Simulation summary

SiMe4 adsorbed on Si(100)-(2×1), with one NH2 and one H on each dimer, and every NH2 on the same side of the row, coverage 0.85 per nm², intact by rev-vdW-DF2//r2SCAN+rVV10 (remark: not checked against measurements) => adsorbate binding energy E_b (more negative = stronger binding) -0.35 eV
Cu(hfac)(vtms) adsorbed on Al/Cu-terminated θ-CuAl2(101), hfac: hexafluoroacetylacetonate, vtms: vinyltrimethylsilane, SiC5H12 by RPBE//rev-vdW-DF2 (remark: the same calculation in rev-vdW-DF2 missed its lab check; some starts fell apart, so it may be short-lived) => adsorption energy ΔE_ads (exothermic negative) -0.21 eV, E_f vs. Cu(s), CH₄(g), SiH₄(g), H₂O(g), HF(g) and H₂(g) 14.92 eV
CoCp(CO)2 adsorbed on GaN(0001), with NH2 on three in four of the top Ga atoms and NH3 on the rest, coverage 0.95 per nm², intact by RPBE-D3//r2SCAN+rVV10 (remark: not checked against measurements; the slab has an unscreened polarization field) => adsorbate binding energy E_b (more negative = stronger binding) -0.57 eV
NO adsorbed on Ir(111) with a precoverage of 2.9 PF₃ nm⁻², 1.03 nm² cell by rev-vdW-DF2 (remark: this method missed its lab check on clean surfaces) => adsorption energy ΔE_ads (exothermic negative) -2.21 eV, shift in adsorption energy vs. the clean surface (positive if weaker) 0.03 eV
SiBr2I2 adsorbed on Mo/Si-terminated tetragonal MoSi2(110) by RPBE//rev-vdW-DF2 (remark: the same calculation in rev-vdW-DF2 missed its lab check) => adsorption energy ΔE_ads (exothermic negative) -1.31 eV, reaction energy of formation from gaseous HBr, SiH₄, HI and H₂ -3.78 eV
MoCl5 adsorbed on fluorinated bixbyite In2O3(111), with 3.4 bridging F per nm², coverage 0.56 per nm², intact by rev-vdW-DF2//r2SCAN+rVV10 (remark: not checked against measurements; at best metastable, as a reacted form is lower in r2SCAN+rVV10; a bond of the surface opens) => adsorbate binding energy E_b (more negative = stronger binding) -1.77 eV
AlCl₃* on Al/Cu-terminated η2-CuAl(001), Miller indices in the b < c < a setting by RPBE//rev-vdW-DF2 (remark: the same calculation in rev-vdW-DF2 missed its lab check) => adsorption energy ΔE_ads (exothermic negative) -1.41 eV, formation energy relative to Al(s), HCl(g) and H₂(g) -4.30 eV
Rh(acac)3 on Rh(100), acac: acetylacetonate by RPBE//rev-vdW-DF2 (remark: the same calculation in rev-vdW-DF2 missed its lab check) => adsorption energy ΔE_ads (exothermic negative) 0.83 eV, formation energy referenced to solid Rh and gas-phase CH₄, H₂O and H₂ 20.48 eV
EtOH adsorbed on AlN(10-10), with one F on each top Al and one H on each top N, coverage 1.08 per nm², intact by r2SCAN+rVV10 (remark: not checked against measurements) => adsorbate binding energy E_b (more negative = stronger binding) -0.86 eV
Al(CH3)2Cl adsorbed on Al-terminated γ-TiAl(110) precovered with 3.7 CH3CH(CH3)O per nm², 1.37 nm² cell by optB88-vdW//rev-vdW-DF2 (remark: the same calculation in rev-vdW-DF2 missed its lab check on clean surfaces; an adsorbed state may be short-lived; the search may have missed a lower arrangement of the layer) => adsorption energy ΔE_ads (exothermic negative) -0.64 eV
MoO₂Cl₂ on B-precovered Mo(321) (16.2 B/nm²), 1.11 nm² cell by r2SCAN+rVV10//rev-vdW-DF2 (remark: the same calculation in rev-vdW-DF2 missed its lab check on clean surfaces; it may split as it lands; the search may have missed a lower arrangement of the layer) => adsorption energy ΔE_ads (exothermic negative) -3.60 eV
Al(C₂H₅)₂Cl on the Al-terminated (110) surface of D0₂₃ ZrAl₃ by RPBE//rev-vdW-DF2 (remark: the same calculation in rev-vdW-DF2 missed its lab check; some starts fell apart, so it may be short-lived) => adsorption energy ΔE_ads (exothermic negative) -0.49 eV, formation energy referenced to solid Al and gas-phase CH₄, HCl and H₂ 1.65 eV
AlI3 adsorbed on Al/Sc-terminated Al3Sc(111) precovered with 2.5 (MeCp) per nm², 2.03 nm² cell by rev-vdW-DF2 (remark: this method missed its lab check on clean surfaces; the surface itself rearranges; it may split as it lands; may include a further rebuilding of the surface) => adsorption energy ΔE_ads (exothermic negative) -1.61 eV
CH₃OH on the dmpd-covered Ru(0001) surface (1.3 dmpd nm⁻²), 1.59 nm² cell, dmpd: 2,4-dimethylpentadienyl by rev-vdW-DF2 (remark: this method missed its lab check on clean surfaces) => adsorption energy ΔE_ads (exothermic negative) -0.63 eV
atomic N adsorbed on bare tetragonal SrTiO3(001), SrO-ended, coverage 0.83 per nm² by ωB97M-V//r2SCAN+rVV10 (remark: not checked against measurements; the real surface's reconstruction is left out; a bond of the surface opens) => adsorbate binding energy E_b (more negative = stronger binding) -2.12 eV, adsorption energy referenced to half a gas-phase N₂ molecule 2.89 eV
Ti(NMe2)4 adsorbed on fluorinated anatase TiO2(101), with 5.2 terminal F and 5.2 bridging F per nm², coverage 0.86 per nm², intact by rev-vdW-DF2//r2SCAN+rVV10 (remark: not checked against measurements; the gap nearly closes, so it's sensitive to the cell and method) => adsorbate binding energy E_b (more negative = stronger binding) -1.46 eV